Task: estimate the r2SCAN+rVV10 result for a neutral Al atom on Si's site in clean Si(001)-2×1 at an in-plane strain of −3.0% (surface cell area 2.22 nm²).
Answer: mean length of the Al atom's bonds to the host (in the top atomic layer) 2.40 Å, mean length of the Al atom's bonds to the host (in the third atomic layer (between the dimer rows)) 2.44 Å, mean length of the Al atom's bonds to the host (in the fourth atomic layer (between the dimer rows)) 2.43 Å, mean length of the Al atom's bonds to the host (in the sixth atomic layer) 2.40 Å and mean length of the Al atom's bonds to the host (in the ninth atomic layer) 2.39 Å